First-principles data

WCo7 (Fm-3m) | PET-OMat-S (machine-learned potential) (remark: without LO-TO splitting) | highest Γ-point phonon frequency: 270 cm^-1
As<sub>5</sub>P, two-dimensional (2D) nanosheet, strained +3% along both in-plane axes | DFT (LDA) (remark: without LO-TO splitting) | highest Γ-point phonon frequency: 364 cm^-1
CsNa<sub>2</sub>P (Fm-3m, No. 225) | MACE-MPA-0 (machine-learned potential) (remark: without LO-TO splitting) | highest Γ-point phonon frequency: 131 cm^-1
In3PAs2 (P-3m1) | DFT-PBEsol (remark: without LO-TO splitting) | highest Γ-point phonon frequency: 208 cm^-1
Au2Pb (Fd-3m) | PET-OMat-S (machine-learned potential) (remark: without LO-TO splitting) | highest Γ-point phonon frequency: 168 cm^-1
AlInS<sub>2</sub>Te<sub>2</sub>Zn (C2, No. 5) | DFT-PBEsol (remark: without LO-TO splitting) | highest Γ-point phonon frequency: 429 cm^-1
BeSe<sub>2</sub>Te<sub>2</sub>Zn<sub>3</sub> (Pmm2, No. 25) | SG4 (remark: without LO-TO splitting) | highest Γ-point phonon frequency: 481 cm^-1
ordered Hf<sub>0.5</sub>Zr<sub>0.5</sub>Fe<sub>2</sub> (P-3m1, No. 164) | DFT-PBEsol (remark: without LO-TO splitting) | highest Γ-point phonon frequency: 341 cm^-1
CoTa<sub>2</sub>W<sub>2</sub> (I4/mmm, No. 139) | DFT-PBEsol (remark: not the ground state; without LO-TO splitting) | highest Γ-point phonon frequency: 207 cm^-1
GaIn<sub>2</sub>N<sub>5</sub>Sc<sub>2</sub> (R-3m, No. 166) | PET-OMat-S (machine-learned potential) (remark: without LO-TO splitting) | highest Γ-point phonon frequency: 617 cm^-1
CrNi<sub>5</sub>Ti<sub>6</sub> (Cmmm, No. 65) | MACE-MPA-0 (machine-learned potential) (remark: without LO-TO splitting) | highest Γ-point phonon frequency: 282 cm^-1
Co<sub>3</sub>NbV<sub>2</sub> (P4/mmm, No. 123) | DFT-PBEsol (remark: without LO-TO splitting) | highest Γ-point phonon frequency: 294 cm^-1
CdBi2O6 (P-31m) | MACE-MPA-0 (machine-learned potential) (remark: without LO-TO splitting) | highest Γ-point phonon frequency: 560 cm^-1
Ca2Pt2GaSn3 (Cm) | PET-OMAD-S (machine-learned potential) (remark: without LO-TO splitting) | highest Γ-point phonon frequency: 198 cm^-1
Ag<sub>4</sub>BiNi<sub>4</sub> (I4/mmm, No. 139) | PET-OMat-S (machine-learned potential) (remark: without LO-TO splitting) | highest Γ-point phonon frequency: 221 cm^-1
Co<sub>9</sub>FeNi<sub>2</sub> (P3m1, No. 156) | DFT (r2SCAN) (remark: without LO-TO splitting) | highest Γ-point phonon frequency: 310 cm^-1
CdHg<sub>3</sub>S<sub>8</sub>Zn<sub>4</sub> (P3m1, No. 156) | DFT-PBEsol (remark: without LO-TO splitting) | highest Γ-point phonon frequency: 332 cm^-1
Li<sub>2</sub>MgS<sub>2</sub>SiTe<sub>2</sub> (C2, No. 5) | PET-OMat-S (machine-learned potential) (remark: without LO-TO splitting) | highest Γ-point phonon frequency: 483 cm^-1
Ge<sub>2</sub>HfNi<sub>4</sub>Si<sub>2</sub>Zr<sub>2</sub> (Immm, No. 71) | DFT-PBEsol (remark: without LO-TO splitting) | highest Γ-point phonon frequency: 408 cm^-1
AgTlSiSe4 (I-4) | DFT-PBEsol (remark: without LO-TO splitting) | highest Γ-point phonon frequency: 401 cm^-1
VPt7 (Fm-3m) | PET-OMat-S (machine-learned potential) (remark: without LO-TO splitting) | highest Γ-point phonon frequency: 189 cm^-1
AlCd<sub>2</sub>LiSe<sub>4</sub> (I-4, No. 82) | PET-MAD-S 1.6 (machine-learned potential) (remark: without LO-TO splitting) | highest Γ-point phonon frequency: 367 cm^-1
AuCoPd<sub>2</sub>Sn<sub>2</sub> (P3m1, No. 156) | hybrid DFT (HSE06) (remark: without LO-TO splitting) | highest Γ-point phonon frequency: 203 cm^-1
FeV<sub>5</sub> (Cmmm, No. 65) | PET-OMat-S (machine-learned potential) (remark: without LO-TO splitting) | highest Γ-point phonon frequency: 305 cm^-1
C<sub>7</sub>Cl<sub>5</sub>N (Pc, No. 7) | PET-MAD-S 1.6+D3(BJ) (machine-learned potential) (remark: without LO-TO splitting) | highest Γ-point phonon frequency: 2173 cm^-1
Pb2BiNbO6 (C2/m) | SevenNet-0 (machine-learned potential) (remark: without LO-TO splitting) | highest Γ-point phonon frequency: 663 cm^-1
V3Ag2 (I4/mmm) | DFT-PBEsol (remark: without LO-TO splitting) | highest Γ-point phonon frequency: 308 cm^-1
N<sub>4</sub>Ti<sub>3</sub>Y (P6<sub>3</sub>/mmc, No. 194) | DFT-PBEsol (remark: without LO-TO splitting) | highest Γ-point phonon frequency: 610 cm^-1
HgO<sub>8</sub>Pd<sub>4</sub> (R-3m, No. 166) | SevenNet-l3i5 (machine-learned potential) (remark: without LO-TO splitting) | highest Γ-point phonon frequency: 568 cm^-1
Fr4CuBr3 (Cmmm) | DFT-PBEsol (remark: without LO-TO splitting) | highest Γ-point phonon frequency: 79 cm^-1
C<sub>18</sub>H<sub>12</sub>N<sub>2</sub>S<sub>2</sub> (P-1, No. 2) | rVV10 (remark: without LO-TO splitting) | highest Γ-point phonon frequency: 3166 cm^-1
tetragonal CHN (I4mm), at 2 GPa | vdW-DF-cx (remark: without LO-TO splitting) | highest Γ-point phonon frequency: 2836 cm^-1